* CdTe4Zn3(11-20) slab (R3m), 4.4 Å film: HLE16 EA 3.82 eV
* AlAu3Sr2 (Pmm2): PBEsol theoretical Eg 0.00 eV
* B2 RuV (Pm-3m), calcium-for-vanadium substitution, 6.25% Ca: PBEsol density of states within about 0.4 eV of the Fermi energy 1.377 states/eV per atom
* V5Pd7 (C2/m), (100) surface, 12.2 Å film: optB88-vdW (remark: doubtful: it includes the strain energy of another functional's geometry) surface formation energy 2.28 J/m^2
* Ga4AlAs2Sb3 (Cm), Sn substituting for Sb (site 3 of 3), 1 in 9: PBEsol theoretical energy gap between occupied and unoccupied states 0.000 eV
* AuBaScTe3 (Cmcm), selenium-for-tellurium substitution (3-fold site), 1 in 18: HSE06 substitution energy -0.41 eV
* TiTa2Ru4Al (R-3m): PBEsol elastic stiffness constant C33 412.9 GPa, elastic stiffness constant C44 123.7 GPa, polycrystalline Poisson's ratio ν (Hill average) 0.295, longitudinal wave speed cL in a polycrystal 5.921 km/s, transverse wave speed cT in a polycrystalline solid 3.192 km/s, elastic-constant Debye temperature TD 434.4 K
* AuH2Li(11-20) slab (R-3m), 14.1 Å film: HSE06 (remark: doubtful: the k-points may have missed a band edge, or a crossing of bands) theoretical minimum direct energy gap 1.695 eV
* HfN4NbZr2(11-20) slab (R3m), 6.4 Å film: r2SCAN average nearest-neighbour interatomic distance 2.118 Å, extent of the slab's atomic coordinates along the surface normal 4.951 Å, smallest interatomic separation 2.055 Å
* PdRhY2 (P4/mmm), platinum-for-palladium substitution, 1 in 8: HISS density of states within about 0.4 eV of the Fermi energy 0.436 states/eV per atom
* MgNi2Si2Y(11-20) slab (P-3m1), 6.0 Å film: LDA density of states within about 0.2 eV of the Fermi energy 0.657 states/eV per atom
* AsGa4Sb3 (P-4m2), silicon-for-gallium substitution (next to 2 As and 2 Sb), 1 in 16: HSE06 (remark: doubtful: it includes the strain energy of another functional's geometry) substitution energy 1.56 eV
* Ta3B2 (P4/mbm): r2SCAN+D3(BJ) density of states within about 0.4 eV of the Fermi energy 0.259 states/eV per atom
* Al3RuSc3Sn2(10-10) slab (P-62m), 18.0 Å film: PBEsol density of states within about 0.2 eV of the Fermi energy 0.474 states/eV per atom
* Ga8RhSc2 (P4/mmm): MS-B86bl density of states within about 0.4 eV of the Fermi energy 0.326 states/eV per atom
* H6PtSr2 (Cmce): r2SCAN theoretical minimum direct energy gap 1.555 eV